Simulation summary

orthorhombic BiCuO2 (space group Immm)
functional: r2SCAN meta-GGA
nearest neighbours (Cu–O): 1.82 Å
nearest neighbours (Bi–O): 2.18 Å

orthorhombic KVO2(SO4) (space group P2_12_12_1)
functional: r2SCAN meta-GGA
nearest neighbours (S–O): 1.44 Å
nearest neighbours (V–O): 1.59 Å
nearest neighbours (K–O): 2.71 Å

trigonal ordered Cs1.5Rb0.5CoBr4 (space group P-3m1)
functional: r2SCAN+U+rVV10
nearest neighbours (Co–Br): 2.36 Å
nearest neighbours (Rb–Br): 3.17 Å
nearest neighbours (Cs–Br): 3.43 Å

monoclinic YZrFe2Ge2C (space group Cm)
functional: r2SCAN meta-GGA
nearest neighbours (Fe–C): 1.87 Å
nearest neighbours (Fe–Ge): 2.40 Å
nearest neighbours (Zr–C): 2.40 Å
nearest neighbours (Y–C): 2.58 Å

Li4MnPdO6 (space group C2)
functional: r2SCAN+U
nearest neighbours (Mn–O): 1.91 Å
nearest neighbours (Pd–O): 2.00 Å
nearest neighbours (Li–O): 2.03 Å

cubic TaRhGe (space group F-43m)
functional: r2SCAN meta-GGA
nearest neighbours (Rh–Ge): 2.57 Å
nearest neighbours (Ta–Rh): 2.57 Å

orthorhombic Y4CCl6 (space group Pbam)
functional: r2SCAN+rVV10
nearest neighbours (Y–C): 2.44 Å
nearest neighbours (Y–Cl): 2.71 Å

monoclinic K2PbPuTe4 (space group P2/m)
functional: r2SCAN+rVV10
nearest neighbours (Pu–Te): 3.04 Å
nearest neighbours (Pb–Te): 3.22 Å
nearest neighbours (K–Te): 3.44 Å